[r2SCAN meta-GGA] Ti2Ga/zinc sulfide (001): interface energy E_int = 0.22 J/m^2
[a dielectric-dependent hybrid+SOC] SrHfO3/NaTaO3 on BaTi0.75Ge0.25O3(001) (remark: this method failed a lab check: barrier for electrons): CBM of NaTaO3 relative to SrHfO3 = -1.962 eV
[r2SCAN+rVV10] aluminum(001) in contact with fluorite-structured cobalt disilicide (111): film–substrate separation = 1.92 angstrom
[r2SCAN+rVV10] Ga(010) on TaN(10−10) (tungsten carbide structure): separation work = 1.25 J/m^2, metal–substrate work of adhesion Wa (not exceeding 2σ_metal) = 1.25 J/m^2, wetting angle = 93 deg, film–substrate separation = 1.96 angstrom
[r2SCAN+rVV10] WS2 on Sb2Te2Se: E_bind = 15.86 meV/Å², interfacial distance = 3.539 angstrom, interlayer dipole step = 0.036 eV
[r2SCAN with HSE06 band edges] gallium/F-terminated diamond(110) (remark: this method failed its lab check): electron barrier height = 0.75 eV, hole barrier height = 4.54 eV
[r2SCAN+rVV10 with HSE06 band edges] rhombohedral magnesium titanate (10-14)/ferroelectric orthorhombic zirconia(110) junction: VBM of MgTiO3 relative to ZrO2 = -0.73 eV, CBM of MgTiO3 relative to ZrO2 = -0.96 eV
[r2SCAN+rVV10] cubic silicon(111)/monoclinic magnesium metagermanate (11-1): minimum distance across the interface d_min = 1.72 angstrom
[r2SCAN+rVV10] α-Ga(111)/monoclinic arsenic triselenide (010) (remark: this method failed a lab check: work of separation): ideal work of separation (W_sep) = 0.65 J/m^2
[r2SCAN+rVV10 with HSE06 band edges] orthorhombic antiperovskite Ba3GeO(010)/trigonal neodymium oxysulfide (01-11) junction (remark: 4f levels left out): VBM of Ba3GeO relative to Nd2O2S = 3.16 eV, CBM of Ba3GeO relative to Nd2O2S = -0.16 eV
[r2SCAN meta-GGA] Ta3Zr on silica (remark: a learned potential made the glass): metal gate effective work function = 3.686 eV, work function of the metal surface exposed by separating the interface = 3.490 eV
[r2SCAN+rVV10 with HSE06 band edges] rhombohedral KHoS2(10-14)/orthorhombic barium titanate (010) junction (remark: 4f levels left out): VBM of KHoS2 relative to BaTiO3 = 2.12 eV, CBM of KHoS2 relative to BaTiO3 = 1.79 eV
[r2SCAN+rVV10] cubic LaPd3(100)/tetragonal yttrium pyrogermanate (001): minimum distance across the interface d_min = 2.21 angstrom
[r2SCAN+rVV10] Cu3Au(111) on ZnF2(100) (rutile structure) (remark: this method failed a lab check: a work of adhesion's change between two substrates): separation work = 0.64 J/m^2, metal–substrate work of adhesion Wa (not exceeding 2σ_metal) = 0.64 J/m^2, wetting angle = 128 deg
[r2SCAN+rVV10] MAX-phase Ti2AlN(0001)/cubic YZn(111): ideal work of separation (W_sep) = 3.51 J/m^2, minimum distance across the interface d_min = 2.70 angstrom, contact potential difference = 1.13 eV
[r2SCAN+rVV10] cubic indium antimonide (110)/tetragonal InGaSb2(112) [zincblende (110)], fit 2: ideal work of adhesion = 1.16 J/m^2, closest atomic contact across the interface = 2.66 angstrom, potential energy step across the interfacial dipole layer = -0.08 eV